DFT results

Calculations on Mn2FeInN (P4/mmm, tetragonal) with SevenNet-l3i5 (machine-learned potential) (remark: without LO-TO splitting) yield a highest optical phonon frequency at Γ of 563 cm^-1.
With LDA, we obtain for In2ZrC (P63/mmc, hexagonal) (remark: without LO-TO splitting) a highest optical phonon frequency at Γ of 397 cm^-1.
Calculations on TaIr (P4/nmm, tetragonal) with PET-OMat-S (machine-learned potential) (remark: without LO-TO splitting) yield a highest optical phonon frequency at Γ of 166 cm^-1.
With PBEsol, we obtain for LaLuAl2O6 (R32) (remark: without LO-TO splitting) a highest optical phonon frequency at Γ of 754 cm^-1.
With MACE-MPA-0 (machine-learned potential), we obtain for Zr4CN (I-4m2, tetragonal) (remark: without LO-TO splitting) a highest optical phonon frequency at Γ of 468 cm^-1.
With PET-OMat-S (machine-learned potential), we obtain for AgIn2AsSe2 (I-4m2, tetragonal) (remark: without LO-TO splitting) a highest optical phonon frequency at Γ of 207 cm^-1.
Calculations on NiPtO3 (R-3) with MACE-MPA-0 (machine-learned potential) (remark: without LO-TO splitting) yield a highest optical phonon frequency at Γ of 619 cm^-1.
With PET-OMat-S (machine-learned potential), we obtain for AgYS2 (Amm2, orthorhombic) (remark: without LO-TO splitting) a highest optical phonon frequency at Γ of 331 cm^-1.
Calculations on Cs2HI (P4/mbm) (+1% biaxial strain in the (001) plane) with PET-OMAD-S+D3(BJ) (machine-learned potential) (remark: without LO-TO splitting) yield a highest optical phonon frequency at Γ of 653 cm^-1.
With MACE-MPA-0 (machine-learned potential), we obtain for Y3ScGa4O12 (Pm) (remark: without LO-TO splitting) a highest optical phonon frequency at Γ of 641 cm^-1.
Calculations on Mg4Au8Al3Si (Pm-3m) with SevenNet-l3i5 (machine-learned potential) (remark: without LO-TO splitting) yield a highest optical phonon frequency at Γ of 247 cm^-1.
With r2SCAN, we obtain for UReB3 (P63/mmc, hexagonal) (remark: without LO-TO splitting) a highest optical phonon frequency at Γ of 958 cm^-1.